Computed values

Calculations on gaseous Ta(SH)5 (name: pentakis(sulfanyl)tantalum) with G0W0@ωB97X-D3(BJ)//ωB97X-D3(BJ) (remark: not checked against measurements) yield a binding energy of occupied level 13 (counted from the highest, with levels of like energy grouped) of 22.1 eV, a binding energy of occupied level 14 (counted from the highest, with levels of like energy grouped) of 22.5 eV and a binding energy of occupied level 15 (counted from the highest, with levels of like energy grouped) of 23.1 eV.

Calculations on gaseous MoCl3(PMe3) (name: trichloro(trimethylphosphine)molybdenum) with G0W0@ωB97X-D3(BJ)//ωB97X-D3(BJ) (remark: not checked against measurements; a ground state's spin is unsure) yield a binding energy of occupied level 13 (counted from the highest, with levels of like energy grouped) of 12.7 eV, a binding energy of occupied level 14 (counted from the highest, with levels of like energy grouped) of 13.1 eV, a binding energy of occupied level 15 (counted from the highest, with levels of like energy grouped) of 13.2 eV, a binding energy of occupied level 16 (counted from the highest, with levels of like energy grouped) of 14.7 eV, a binding energy of occupied level 17 (counted from the highest, with levels of like energy grouped) of 15.3 eV and a binding energy of occupied level 18 (counted from the highest, with levels of like energy grouped) of 15.9 eV.

Calculations on gaseous Ge(vinyl)3 (name: trivinylgermanium) with G0W0@ωB97X-D3(BJ)//ωB97X-D3(BJ) (remark: not checked against measurements) yield a binding energy of occupied level 13 (counted from the highest, with levels of like energy grouped) of 24.1 eV.

Calculations on gaseous Ir(iPr-amd)(CO)2 (name: dicarbonyl(N,N'-diisopropylacetamidinato)iridium) with G0W0@ωB97X-D3(BJ)//ωB97X-D3(BJ) (remark: not checked against measurements) yield a binding energy of occupied level 13 (counted from the highest, with levels of like energy grouped) of 13.8 eV, a binding energy of occupied level 14 (counted from the highest, with levels of like energy grouped) of 14.5 eV, a binding energy of occupied level 15 (counted from the highest, with levels of like energy grouped) of 14.8 eV, a binding energy of occupied level 16 (counted from the highest, with levels of like energy grouped) of 15.1 eV, a binding energy of occupied level 17 (counted from the highest, with levels of like energy grouped) of 15.2 eV and a binding energy of occupied level 18 (counted from the highest, with levels of like energy grouped) of 15.2 eV.

With G0W0@ωB97X-D3(BJ)//ωB97X-D3(BJ), we obtain for gaseous MoO(Me-amd)2 (name: bis(N,N'-dimethylacetamidinato)oxomolybdenum) (remark: not checked against measurements) a binding energy of occupied level 13 (counted from the highest, with levels of like energy grouped) of 14.1 eV, a binding energy of occupied level 14 (counted from the highest, with levels of like energy grouped) of 14.4 eV, a binding energy of occupied level 15 (counted from the highest, with levels of like energy grouped) of 14.6 eV, a binding energy of occupied level 16 (counted from the highest, with levels of like energy grouped) of 15.0 eV, a binding energy of occupied level 17 (counted from the highest, with levels of like energy grouped) of 15.7 eV and a binding energy of occupied level 18 (counted from the highest, with levels of like energy grouped) of 16.2 eV.

Calculations on gaseous FeI2(CO) (name: carbonyldiiodoiron) with G0W0@ωB97X-D3(BJ)//ωB97X-D3(BJ) (remark: not checked against measurements) yield a binding energy of occupied level 13 (counted from the highest, with levels of like energy grouped) of 13.9 eV, a binding energy of occupied level 14 (counted from the highest, with levels of like energy grouped) of 14.2 eV, a binding energy of occupied level 15 (counted from the highest, with levels of like energy grouped) of 16.8 eV, a binding energy of occupied level 16 (counted from the highest, with levels of like energy grouped) of 17.2 eV, a binding energy of occupied level 17 (counted from the highest, with levels of like energy grouped) of 18.2 eV and a binding energy of occupied level 18 (counted from the highest, with levels of like energy grouped) of 20.6 eV.

With G0W0@ωB97X-D3(BJ)//ωB97X-D3(BJ), we obtain for gaseous CoEt(CO)3 (name: tricarbonyl(ethyl)cobalt) (remark: not checked against measurements) a binding energy of occupied level 13 (counted from the highest, with levels of like energy grouped) of 16.2 eV, a binding energy of occupied level 14 (counted from the highest, with levels of like energy grouped) of 16.2 eV, a binding energy of occupied level 15 (counted from the highest, with levels of like energy grouped) of 16.6 eV, a binding energy of occupied level 16 (counted from the highest, with levels of like energy grouped) of 18.7 eV, a binding energy of occupied level 17 (counted from the highest, with levels of like energy grouped) of 19.3 eV and a binding energy of occupied level 18 (counted from the highest, with levels of like energy grouped) of 20.4 eV.

With G0W0@ωB97X-D3(BJ)//ωB97X-D3(BJ), we obtain for gaseous RuF2 (name: ruthenium difluoride) (remark: not checked against measurements) a binding energy of occupied level 13 (counted from the highest, with levels of like energy grouped) of 34.9 eV and a binding energy of occupied level 14 (counted from the highest, with levels of like energy grouped) of 35.5 eV.

With G0W0@ωB97X-D3(BJ)//ωB97X-D3(BJ), we obtain for gaseous RuCp(CO)2 (name: dicarbonyl(cyclopentadienyl)ruthenium) (remark: not checked against measurements) a binding energy of occupied level 13 (counted from the highest, with levels of like energy grouped) of 14.5 eV, a binding energy of occupied level 14 (counted from the highest, with levels of like energy grouped) of 15.1 eV, a binding energy of occupied level 15 (counted from the highest, with levels of like energy grouped) of 15.3 eV, a binding energy of occupied level 16 (counted from the highest, with levels of like energy grouped) of 15.4 eV, a binding energy of occupied level 17 (counted from the highest, with levels of like energy grouped) of 18.1 eV and a binding energy of occupied level 18 (counted from the highest, with levels of like energy grouped) of 18.3 eV.

With G0W0@ωB97X-D3(BJ)//ωB97X-D3(BJ), we obtain for gaseous Ru(EtCp)Et (name: ethyl(ethylcyclopentadienyl)ruthenium) (remark: not checked against measurements) a binding energy of occupied level 13 (counted from the highest, with levels of like energy grouped) of 14.8 eV, a binding energy of occupied level 14 (counted from the highest, with levels of like energy grouped) of 15.1 eV, a binding energy of occupied level 15 (counted from the highest, with levels of like energy grouped) of 15.6 eV, a binding energy of occupied level 16 (counted from the highest, with levels of like energy grouped) of 16.7 eV, a binding energy of occupied level 17 (counted from the highest, with levels of like energy grouped) of 17.6 eV and a binding energy of occupied level 18 (counted from the highest, with levels of like energy grouped) of 17.9 eV.

Calculations on gaseous MoMeCl4 (name: tetrachloro(methyl)molybdenum) with G0W0@ωB97X-D3(BJ)//ωB97X-D3(BJ) (remark: not checked against measurements) yield a binding energy of occupied level 13 (counted from the highest, with levels of like energy grouped) of 14.5 eV, a binding energy of occupied level 14 (counted from the highest, with levels of like energy grouped) of 15.4 eV, a binding energy of occupied level 15 (counted from the highest, with levels of like energy grouped) of 22.9 eV, a binding energy of occupied level 16 (counted from the highest, with levels of like energy grouped) of 24.6 eV, a binding energy of occupied level 17 (counted from the highest, with levels of like energy grouped) of 25.1 eV and a binding energy of occupied level 18 (counted from the highest, with levels of like energy grouped) of 25.8 eV.

With G0W0@ωB97X-D3(BJ)//ωB97X-D3(BJ), we obtain for gaseous Hf(NHMe)(OMe)3 (name: trimethoxo(methylamido)hafnium) (remark: not checked against measurements) a binding energy of occupied level 13 (counted from the highest, with levels of like energy grouped) of 21.0 eV, a binding energy of occupied level 14 (counted from the highest, with levels of like energy grouped) of 21.7 eV, a binding energy of occupied level 15 (counted from the highest, with levels of like energy grouped) of 26.1 eV and a binding energy of occupied level 16 (counted from the highest, with levels of like energy grouped) of 29.9 eV.

Calculations on gaseous BMe2(CH2tBu) (name: dimethyl(neopentyl)borane) with G0W0@ωB97X-D3(BJ)//ωB97X-D3(BJ) yield a binding energy of occupied level 13 (counted from the highest, with levels of like energy grouped) of 17.9 eV.

Calculations on gaseous TiCp(OH) (name: (cyclopentadienyl)(hydroxo)titanium) with G0W0@ωB97X-D3(BJ)//ωB97X-D3(BJ) (remark: not checked against measurements) yield a binding energy of occupied level 13 (counted from the highest, with levels of like energy grouped) of 29.1 eV.

Calculations on gaseous InCl(NH2) (name: amidochloroindium) with G0W0@ωB97X-D3(BJ)//ωB97X-D3(BJ) (remark: not checked against measurements) yield a binding energy of occupied level 13 (counted from the highest, with levels of like energy grouped) of 25.2 eV and a binding energy of occupied level 14 (counted from the highest, with levels of like energy grouped) of 26.6 eV.